Calculated properties

[r2SCAN] Cu3Au-type Al3Li(111) with one adsorbed carbon atom per surface cell, periodic surface cell of 111 Å²: mean Al-C bond length between added atoms and substrate = 1.91 Å, mean Li-C bond length between added atoms and substrate = 2.44 Å
[r2SCAN] Al-terminated θ-CuAl2(100) with one adsorbed C atom per cell, cut with its top layer 1.09 Å above the next (Al) layer, 115 Å² surface cell (remark: the bare face reconstructs in this cell): mean Al-C bond length between added atoms and substrate = 2.04 Å
[r2SCAN] CsCl-type NiAl(110) under a thin melt-quenched SiC layer, layer of 43 atoms per nm², mean of 2 samples, 93 Å² surface cell (remark: a learned potential made the layer): mean Al-C bond length between added atoms and substrate = 2.05 Å, mean Al-Si bond length between added atoms and substrate = 2.63 Å, mean Ni-C bond length between added atoms and substrate = 2.12 Å, mean Ni-Si bond length between added atoms and substrate = 2.40 Å